DFT results

Pd$_{2}$CuZn$_{8}$ (space group P$\bar{1}$, No. 2); r2SCAN; average Bader volume per Pd atom 17.5 Å^3; average Bader volume per Cu atom 13.1 Å^3; average Bader volume per Zn atom 12.8 Å^3
Hf$_{4}$SiC$_{2}$ (space group Cmcm, No. 63); r2SCAN; lightness (L*) 71; a* value 0.00; b* (CIELAB color) -1; C* 1
C8H9F8N4NiP (space group C2/c); r2SCAN+rVV10; shear modulus μ 13.1 GPa; E-modulus 34.9 GPa; Poisson's ratio 0.33; density ρ 2.34 g/cm3; B 28.6 GPa; universal elastic anisotropy index 4.0
NiSiAsP$_{2}$ (space group Cm, No. 8); r2SCAN; As 4p PDOS per atom integrated over occupied states 3.4; As 4p-band center vs. E$_{F}$ (occupied states) -4.68 eV; P 3p PDOS per atom integrated over occupied states 3.5; P 3p-band center vs. E$_{F}$ (occupied states) -4.72 eV
NpBr4F (space group I4/m); r2SCAN+rVV10; Np 6d PDOS per atom integrated over occupied states 1.7; band center ε_6d − E$_{VBM}$ of occupied Np states -2.62 eV; Np 5f PDOS per atom integrated over occupied states 3.8; band center ε_5f − E$_{VBM}$ of occupied Np states -0.91 eV; Br 4p PDOS per atom integrated over occupied states 5.1; band center ε_4p − E$_{VBM}$ of occupied Br states -1.43 eV
CaAg$_{2}$Au$_{9}$ (space group R$\bar{3}$m, No. 166); r2SCAN; calculated band gap 0.00 eV
Ti6RhSe2 (space group P-62m); r2SCAN; ω$_{p}$ 3.09 eV; root-mean-square Fermi velocity 3.17 ×10⁵ m/s; resistivity–mean free path product (ρλ) 17.5 ×10⁻¹⁶ Ω m²; smallest intraband plasma frequency 1.97 eV; highest plasma frequency ω$_{p}$ in any direction 4.58 eV; best-axis ρλ 8.15 ×10⁻¹⁶ Ω m²
HfTi2S6 (space group P-31m); r2SCAN+rVV10; B 31.9 GPa
Ba$_{2}$Mg$_{5}$Ga$_{3}$ (space group Ibam, No. 72); r2SCAN; principal component of the electric field gradient at the barium site 3.37 ×10²¹ V/m²; η$_{Q}$(Ba) 0.04; Ba quadrupolar coupling constant C$_{Q}$ (absolute value) 19.2 MHz; highest-frequency Ba NQR line 9.61 MHz
hexagonal lanthana (space group P$\bar{3}$m1, No. 164); r2SCAN; effective mass of electrons 1.70 m0
Ho$_{2}$OsGe$_{2}$ (space group C2/m, No. 12); r2SCAN; lightness (L*) 72; a* value 1; b* (CIELAB color) 1; C* 2
Cs$_{3}$PaSe$_{8}$ (space group I$\bar{4}$2m, No. 121); r2SCAN+rVV10; average QTAIM charge of Cs 0.81 e; average QTAIM charge of Pa 2.12 e; average QTAIM charge of Se -0.57 e
EuB2C2 (space group I4/mcm); r2SCAN; enthalpy of formation -0.46 eV per atom
Fe13Ge3 (space group Pm-3m); r2SCAN; orbital-resolved DOS at E$_{F}$ for Fe 3d (eV⁻¹ per Fe atom) 0.66; orbital-resolved DOS at E$_{F}$ for Ge 4s (eV⁻¹ per Ge atom) 0.048; orbital-resolved DOS at E$_{F}$ for Ge 4p (eV⁻¹ per Ge atom) 0.23
Sc$_{4}$ZrCo (space group C2/m, No. 12); r2SCAN; shortest Sc–Co bond length 2.64 Å; shortest Sc–Zr bond length 3.09 Å
Li$_{3}$Ni$_{2}$RuO$_{6}$ (space group C2/m, No. 12); r2SCAN+U; hole effective mass along b 1.4 m0; a-axis hole effective mass 1.5 m0
Sr2RuPdN (space group P4/mmm); r2SCAN; average Bader volume per Sr atom 18.4 Å^3; average Bader volume per Ru atom 25.1 Å^3; average Bader volume per Pd atom 32.5 Å^3; average Bader volume per N atom 12.8 Å^3
BaCu2GeSe4 (space group P3121); r2SCAN+rVV10; Ba 5p PDOS per atom integrated over occupied states 6.0; band center ε_5p − E$_{VBM}$ of occupied Ba states -13.04 eV; Cu 3d PDOS per atom integrated over occupied states 9.8; band center ε_3d − E$_{VBM}$ of occupied Cu states -1.91 eV; Ge 4s PDOS per atom integrated over occupied states 1.3; band center ε_4s − E$_{VBM}$ of occupied Ge states -10.10 eV
C$_{8}$H$_{18}$N$_{3}$OP (space group P$\bar{1}$, No. 2); r2SCAN+rVV10; conduction-band density-of-states effective mass 2.4 m0; N$_{C}$ (300 K) 9.3e+19 cm⁻³; energy of the next conduction band above the lowest one 0.35 eV; hole effective mass m$_{h}$* 17 m0; hole DOS effective mass 11 m0; VB effective density of states at 300 K 9.1e+20 cm⁻³
MgScS2 (space group R-3m); r2SCAN; N(E$_{F}$) 0.42 per eV per atom
Ca$_{4}$AsPO (space group I4mm, No. 107); r2SCAN; first-order pressure coefficient of the electronic gap -30.3 meV/GPa; calculated ∂E$_{g}$/∂(ln V) 1.91 eV; calculated rate of change of the minimum vertical gap with the natural logarithm of volume 1.20 eV; B 63.0 GPa
Rb2Ca2Si3O9 (space group Pc); r2SCAN; Rb 4p PDOS per atom integrated over occupied states 6.0; band center ε_4p − E$_{VBM}$ of occupied Rb states -9.03 eV; Si 3p PDOS per atom integrated over occupied states 0.9; band center ε_3p − E$_{VBM}$ of occupied Si states -3.72 eV; O 2p PDOS per atom integrated over occupied states 5.2; band center ε_2p − E$_{VBM}$ of occupied O states -1.97 eV
C$_{10}$H$_{9}$Cl$_{4}$N$_{3}$Pt (space group P2$_{1}$/m, No. 11); r2SCAN+rVV10; ΔE$_{hull}$ 223 meV per atom; cohesive energy E$_{c}$ 4.79 eV per atom; density ρ 2.66 g/cm3; formation energy with SOC -0.204 eV per atom
SrRhGa$_{3}$ (space group I4mm, No. 107); r2SCAN; average Bader volume per Sr atom 18.5 Å^3; average Bader volume per Rh atom 23.8 Å^3; average Bader volume per Ga atom 19.5 Å^3